Calculated properties

HISS predicts that Be on C's site in C in Fd-3m (net spin 3 μB at charge +1 and 2 μB at charge 0) (remark: the spin is unsure; this method missed its lab check) has a (+1/0) level relative to the valence band maximum of 0.24 eV and a (+1/0) level's depth below the conduction band minimum of 5.78 eV. LAK + Boltzmann transport with a constant relaxation time gives BaCu in P63/mmc, No. 194 (relaxed using the r2SCAN functional) (remark: the same calculation in r2SCAN missed its lab check on Hall coefficients for a constant mean free path; without dispersion, so weakly bound layers or chains may lie too far apart; a component's sign depends on the scattering that is assumed) an ordinary Hall coefficient for B ∥ a and ωcτ ≪ 1 at 295 K (RH < 0 for electrons) of -0.829 ×10⁻¹⁰ m³/C, a normal Hall coefficient at 295 K in a weak magnetic field parallel to c (negative for n-type conduction) of -2.25 ×10⁻¹⁰ m³/C and an ordinary RH at 295 K (low-field limit, directional average, negative if electron-like) of -1.30 ×10⁻¹⁰ m³/C. HSE06 ΔSCF gives a Si atom (bonded to 4 O at 1.59 to 1.65 Å; 3.5 Å from the defect's centre; 2.2 Å into the amorphous SiO2 from the interface) at an O vacancy (charge 0; 1.2 Å into the amorphous Al2O3 from the interface) in a stack of amorphous Al2O3/amorphous SiO2 heterostructure (remark: atoms' shifts narrowly missed their lab check; one small model of the interface; the frozen core made Si's shifts 12% too large in test molecules) an EB(Si 2p, with defect) − EB(Si 2p, same atom without defect) of -0.19 eV. HSE06 on r²SCAN geometries gives c-Ge (Fd-3m) containing 1.4×10²¹ As atoms per cm³ on lattice sites (3.12 at.%) (periodic dopants in charge state q = 0, undoped lattice parameters from r2SCAN, w/o SOC, CB edge taken as Ec(L)) (remark: this method missed its lab check; the sampled k-points may miss some valleys) an increase in the absorption threshold energy on adding the same number of electrons to the undoped host in jellium of 0.553 eV, an optical effective mass m*_opt of the dopant-free host with as many extra electrons and a uniform neutralizing background of 0.201 m₀ and an unscreened Drude plasma energy with the dopants replaced by jellium at the same free-electron density of 3.07 eV. r²SCAN+rVV10 predicts that the reaction [C4H10O3P]* + Mo(cht)(CO)3 → [C4H10O3P]Mo(cht)(CO)2* + CO (Mo(cht)(CO)3 = tricarbonyl(cycloheptatriene)molybdenum) at a full inhibitor layer of butylphosphonic acid (bound by BuPO3H2 + OH* → PC4H10O3* + H2O; 3.4 per nm²), less one molecule per cell, on a-SiO2 with a surface OH coverage of 4.1 per nm² (in-plane cell area 1.45 nm²) (remark: not checked against measurements; one patch of a glass that a learned potential made; the slab has a lower form) has a reaction energy with the products still adsorbed, referenced to the separated reactants of 0.41 eV. PBE0-D3(BJ)//ωB97X-D3(BJ) predicts that the gas-phase dissociation RhMeCl → RhMe + Cl (remark: not checked against measurements; a ground state's spin is unsure) has a D_0 of 3.31 eV. r2SCAN predicts that Ir in Fm-3m, No. 225 (under uniaxial strain perpendicular to (110), in-plane lattice parameters fixed) (remark: past the first instability in r2SCAN) has a ΔV/V0 at 12% tensile strain of 12.0 %, a ΔV/V0 at 15% tensile strain of 15.0 %, a ΔV/V0 at 18% tensile strain of 18.0 % and a ΔV/V0 at 21% tensile strain of 21.0 %. rev-vdW-DF2 predicts that O–Si bond cleavage in adsorbed SiO on Rh(111), leaving O* and Si* (remark: not checked against measurements) has a surface reaction energy ΔE, each adsorbate in its own cell of 0.31 eV. LC-ωPBE-D3(BJ)/SMD//B3LYP-D4 gives the aqueous oxidation of the Si-Si bond of Si(OSiH3)(SiH3)(OH)-SiH3 (a cluster model of silicon with oxygen) by H2O2 (3 extra explicit H2O, [etchant] = 1 M, multistep oxidation pathway) (remark: this method missed its lab check) a Gibbs free energy barrier at 25 °C (largest rise from the reactants or any preceding minimum) of 115.3 kJ mol⁻¹ and a per-bond log10 TST rate (rate in s⁻¹) for 1 M etchant at T = 25 °C of -7.4. LAK + Boltzmann transport with a constant mean free path gives delta-AuSn in P63/mmc, No. 194 (relaxed using the r2SCAN functional) (remark: not checked against measurements) a three-axis average of the transverse orbital MR at a field-mean free path product of 100 T nm of 0.81 %, a three-axis average of the transverse orbital MR at a field-mean free path product of 1000 T nm of 30 %, an ordinary (orbital) longitudinal magnetoresistance averaged over three axes at a field–mean-free-path product of 100 T nm of 0.41 % and an ordinary (orbital) longitudinal magnetoresistance averaged over three axes at a field–mean-free-path product of 1000 T nm of 14 %. PBEsol predicts that Nb on Cu's site in θ-CuAl2 in I4/mcm (remark: not checked against measurements) has a change in defect formation energy at -1.5% volumetric strain under hydrostatic deformation of 146 meV, a change in defect formation energy at +1.5% volumetric strain under hydrostatic deformation of -139 meV, a formation energy relative to the unstrained crystal at -2% biaxial strain in the (001) plane of 244 meV, a formation energy relative to the unstrained crystal at +2% biaxial strain in the (001) plane of -229 meV, a ΔE^f (σ ∥ [100], ε = -1%) of 35 meV and a ΔE^f (σ ∥ [100], ε = +1%) of -38 meV. r²SCAN + transition-state theory with r²SCAN vibrations gives Ru2Si in Pnma (0.2 at.% excess Si) (remark: this method missed its lab check on diffusion in compounds; a lower path may exist) a -d ln D/d(1/kBT) at 300 °C, D being the net-transport (not tracer) diffusivity of Ru along b of 2.18 eV, a log10 of the mass-transport (non-tracer) diffusion coefficient of Ru along the b axis in cm²/s at 100 °C of -34.2, a log10 of the mass-transport (non-tracer) diffusion coefficient of Ru along the b axis in cm²/s at 300 °C of -24.2, a log10 of the mass-transport (non-tracer) diffusion coefficient of Ru along the b axis in cm²/s at 400 °C of -21.2, an Arrhenius prefactor for net Ru transport diffusivity (not tracer diffusivity) along b of 9e-06 cm²/s and a ΔV* for Ru diffusion ∥ b (net transport, not tracer) of 0.91 atomic volumes. RPBE//rev-vdW-DF2 gives cyclo[CH2CH2CH2CH2CH](ads) → cyclo[CH2CH2CH2CHCH](ads) + H(ads) over Al-terminated Al3Ta (110) an activation barrier relative to the adsorbed reactant of 1.04 eV. scalar-relativistic r²SCAN predicts that an isolated system of one neutral scandium atom and one neutral silver atom (most stable electronic state found within the spin-unrestricted approach) has a twice the total spin projection (2S_z) at 0.25 Å of 0.00, a twice the total spin projection (2S_z) at 0.3 Å of 0.00, a twice the total spin projection (2S_z) at 0.35 Å of 0.00, a twice the total spin projection (2S_z) at 0.4 Å of 0.00, a twice the total spin projection (2S_z) at 0.45 Å of 0.00 and a twice the total spin projection (2S_z) at 0.5 Å of 2. PBE0-D3(BJ)//ωB97X-D3(BJ) gives the SnHI⁺ + H + 2e⁻ channel in electron ionization of gaseous SnH2I (remark: not checked against measurements) a 0 K thermochemical limit for the reaction of 10.20 eV. r²SCAN+rVV10//PBE0-D3(BJ) gives the gas-phase reaction MoOI2 → MoI2 + O (remark: not checked against measurements) a molar enthalpy of reaction at 298 K of 655.2 kJ mol⁻¹.